First-principles data

Zn substituting for Na in ordered Na0.5Li0.5NbO3 [R3] (1-in-4 replacement) was studied in DFT (PBEsol), where its calculated maximum bandgap in the neighbourhood of the Fermi energy equals 2.647 eV and its calculated energy gap between occupied and unoccupied states equals 0.000 eV.
Within DFT-LDA, a (11-20)-oriented SrInAl2Sb surface [P3m1] (t_film = 6.8 Å) (remark: doubtful: it includes the strain energy of another functional's geometry) is found to have a surface formation energy of 0.65 J/m2.
Within DFT (PBEsol), a (010)-oriented WRuO4 surface [Cmmm] (t_film = 3.4 Å) is found to have a ⟨d_NN⟩ of 1.938 Å, a separation of the film's two opposite outermost atomic planes of 2.600 Å and a shortest interatomic contact of 1.905 Å.
Within DFT (PBEsol), NbTiO4 [Cmmm] is found to have a density of states N(E) averaged over approximately E_F ± 0.2 eV of 0.573 states/eV per atom.
In experiments on CdO (Fm-3m), the formation enthalpy is -61 kcal/mol (NaCl structure). Within DFT (PBE), CdO [Fm-3m] is found to have a ΔE_f of -1.00 eV atom⁻¹.
A thin film exposing the (001) face of HfO2 (thickness: approx. 8 Å) was studied in HSE06 hybrid DFT, where its calculated E_g (direct) equals 5.778 eV.
A thin film exposing the (11-20) face of ordered Mg0.5Zn0.5O (~8 Å slab cut parallel to {110} of the cubic parent structure, with Hg occupying the outermost Zn sites) was studied in DFT (PBEsol), where its ⟨d_NN⟩ equals 1.918 Å, its separation of the outermost nuclei along the surface normal equals 6.875 Å and its nearest-neighbor distance between a substituted site and the rest of the film equals 1.968 Å.
Within PET-OMAD-S (machine-learned potential), Mo substituting for Zr in ZrTa4C5 [R-3m] (1-in-4 replacement) is found to have a substitutional energy of 2.48 eV.